| Compound | Symmetry | System | Functional | Remark | Result |
|---|---|---|---|---|---|
| Hf-Co-Ga compound HfCo2Ga | Pm-3m | - | PBEsol | - | calculated bandgap energy 0.0 eV |
| Mg4HgPbSe4Te2 | Cm | -3% (010) biaxial strain | r2SCAN | - | directional harmonic mean hole mass ⟨1/mh*⟩⁻¹ 1.224 m0; strain energy per atom 6.785 meV atom⁻¹; avg. in-plane stress (+ = tension) -1.092 GPa |
| CsCl-type CsBr | Pm-3m | -0.8% biaxial strain in the (110) plane | vdW-DF2 | doubtful | directional harmonic mean hole mass ⟨1/mh*⟩⁻¹ 1.394 m0 |
| Ti-Sn compound TiSn2 | Fddd | - | SCAN+rVV10 | doubtful: it includes the strain energy of another functional's geometry | ΔEf -0.3 eV/atom |
| V3Mn2ReCo3Pt3 | P-1 | +1.5% (100) biaxial strain | PBEsol | doubtful | mean atomic volume 13 A^3/atom |
| AsOF | Cc | at 4 GPa | rVV10 | - | calculated direct gap Eg,dir 3.772 eV |
| Co-Ag-Cu compound CoAgCu3 | R3m | - | BEEF-vdW | - | mean atomic volume 13 A^3/atom |
| W8Zn | I4/mmm | - | vdW-DF-cx | - | DOS within ~0.2 eV of EF 0.734 states/eV per atom |
| Ru-Pt-Ga compound Ru4PtGa5 | P4/mmm | - | r2SCAN | - | DOS within ~0.2 eV of EF 0.649 states/eV per atom; polycrystalline shear modulus in the Voigt-Reuss-Hill approximation 83.18 GPa; Hill-averaged Young's modulus 221.4 GPa; second-order elastic constant C11 301.0 GPa; second-order elastic constant C12 190.7 GPa; second-order elastic constant C13 163.3 GPa |
| SrGe3Te4 | Pm | - | SCAN0 | - | optical absorption threshold at 10 per micron 1.980 eV; R(589 nm) 44.84 %; 589 nm refractive index 4.890; optical extinction coefficient at a wavelength of 589 nm 0.876; 193 nm refractive index 1.421; optical extinction coefficient at a wavelength of 193 nm 2.285 |
| Ni-Au-Cu-In compound Ni2AuCuIn8 | P422 | - | HSE06 | - | ΔEf -0.1 eV/atom |
| Hf-Fe compound Hf3Fe | Pm-3n | - | HISS | not the ground state | mean atomic volume 20 A^3/atom |
| Co2Pt7 | P-31m | - | MS-PBEl | doubtful: it includes the strain energy of another functional's geometry | ΔEf -0.1 eV/atom |
| copper indium aluminum oxide (Cu2InAlO4) | P2/m | (100) plane strained biaxially by +1%, remaining dimensions unchanged | r2SCAN | - | strain energy per atom 2.585 meV atom⁻¹; avg. in-plane stress (+ = tension) 3.873 GPa |
| palladium germanide (Pd8Ge) | I4/mmm | - | r2SCAN | - | DOS within ~0.2 eV of EF 1.081 states/eV per atom |
| YRu2AsP | I4mm | - | PBEsol | without LO-TO splitting | highest-frequency Γ mode without LO–TO splitting 390 cm-1 |